First-principles data

We ran r2SCAN+SOC on VMo3Cu4Al4 in I4mm, No. 107 and found that its formation energy from the elements is -0.19 eV/atom.